Computed values

Compound & Space group & Case & Theory & Remark & Result \\
\hline
YAl3N4 & Cm & Li on Y's site, an ordered alloy, with the pure elements as reservoirs & rev-vdW-DF2 with HSE06 band edges & not converged with the cell's size; not checked against measurements & formation energy ΔEf with the Fermi level at the center of the bandgap 2.67 eV; q minimizing the formation energy E_f(q) at EF = Eg/2 above the VBM 0.00 e \\
gas-phase dissociation V(SiH3)3⁻ (rearranged) → V(SiH3)2 + SiH3⁻ & - & - & ωB97M-V//ωB97X-D3(BJ) & not checked against measurements & energy of dissociation at 0 K 2.83 eV \\